| compound | space group | theory | reflectivity (450 nm) [%] | reflectivity (550 nm) [%] | reflectivity (633 nm) [%] | reflectivity (650 nm) [%] |
|---|---|---|---|---|---|---|
| fcc Ir | Fm-3m | r2SCAN | 75 | 73 | 74 | 74 |